Computed values

| Crystal | Space group | Case | measured | Theory | Remark | Result |
|---|---|---|---|---|---|---|
| monoclinic CaNi₇Al₁₆O₃₂ | Cm | - | - | r2SCAN+U | - | calculated density 4.30 g/cm³; formation energy with respect to competing phases 69 meV/atom |
| rhombohedral Nb₂Ru₃Ge₂ | R3m | - | - | DFT (r2SCAN) | - | formation enthalpy -0.46 eV per atom |
| rhombohedral Ni₃S₈ | R3̄ | - | - | DFT (r2SCAN) | - | average volume per atom 16.2 Å³/atom |
| Ca16Mg7CuBi16 | P1 | - | - | r2SCAN+rVV10 | - | formation enthalpy -0.86 eV per atom |
| orthorhombic HfZrO₄ | Cmmm | - | - | evGW0 | - | calculated band gap 6.11 eV |
| orthorhombic Zr₂Ta₃Ge₄ (111) surface | Pnma | - | - | DFT (r2SCAN) | - | work function 4.24 eV |
| orthorhombic Cd₂ZnTe₂Se | Cmc2₁ | - | - | r2SCAN+rVV10 | - | calculated density 5.74 g/cm³; formation energy with respect to competing phases 30 meV/atom; energy of cohesion 2.58 eV per atom |
| orthorhombic Zr₃CP | Cmcm | - | - | DFT (r2SCAN) | - | calculated density 6.31 g/cm³; formation energy with respect to competing phases -37 meV/atom; energy of cohesion 6.78 eV per atom; N(EF) 0.38 per eV per atom |
| tetragonal MnNi₂ (112) surface | P4/mmm | - | - | DFT (r2SCAN) | - | surface energy σ 2.32 J m⁻² |
| sulvanite-type Cu₃NbS₄ | - | - | - | hybrid DFT (HSE06) | - | calculated direct band gap 3.16 eV; calculated Eg (with SOC) 2.65 eV; calculated density 3.97 g/cm³; formation energy with respect to competing phases -96 meV/atom |
| Zn16TiW7O32 | C2 | - | - | r2SCAN+U | - | calculated density 6.54 g/cm³; formation energy with respect to competing phases 165 meV/atom; N(EF) 0.19 per eV per atom |
| tetragonal ThSiO₄ | I4₁/amd | - | density 6630 kg/m³ (thorite) | hybrid DFT (HSE06) | - | calculated direct band gap 7.09 eV; calculated Eg (with SOC) 6.97 eV; calculated density 6.69 g/cm³; formation energy with respect to competing phases -16 meV/atom |
| rhombohedral AgMgCl₃ | R3̄ | - | - | hybrid DFT (HSE06) | - | calculated direct band gap 4.73 eV |
| tetragonal Ir₂ZnSi (102) surface | P4/mmm | - | - | DFT (r2SCAN) | - | work function 5.19 eV |
| Sc2Ti2O7 | C2/m | - | - | DFT (r2SCAN) | - | electron polaron level below the CBM 1.32 eV; self-trapping energy EST for electrons 0.56 eV; self-trapping energy EST of an electron polaron on a metal or metalloid atom 0.56 eV |
| NbRuB3 | Cmcm | (100) surface | - | DFT (r2SCAN) | - | r2SCAN molecular adsorption energy of H₂O -0.93 eV |
| tetragonal ZrCoGa₅ | P4/mmm | - | - | DFT (PBEsol) | - | calculated density 7.58 g/cm³; formation energy with respect to competing phases -17 meV/atom; N(EF) 0.35 per eV per atom |
| layered perovskite Ca₃Ti₂O₇ | - | O-site F | - | a hydrogen-like model (on r2SCAN's band mass) | a hydrogen-like estimate | min(ET − EV, EC − ET) for the deepest defect level in HSE06 0.00 eV; HSE06 fluorine donor ionization energy 0.00 eV |
| triclinic Ga₇Al₈BiSb₁₆ | P1 | - | - | HSEsol | - | net spin moment 0.00 μB/atom |
| Hf3O | R-3c | - | - | r2SCAN+rVV10 | - | shear modulus G 88 GPa; elastic modulus 223 GPa |
| monoclinic Hf₁₅AgSi₁₆ | Cm | - | - | DFT (r2SCAN) | - | formation enthalpy -0.74 eV per atom |
| Ag16Zn8CrSn7Te8S24 | Cm | - | - | r2SCAN+rVV10 | - | incompressibility 59 GPa |
| orthorhombic CsCuMgS₂ | Cmme | - | - | r2SCAN+U, scaled to measurement | - | r2SCAN+U-derived photon energy of Mn(II) emission 2.12 eV |
| monoclinic BaCuBr₃ (011) surface | P2₁/c | - | - | r2SCAN+rVV10 | - | surface energy σ 0.30 J m⁻² |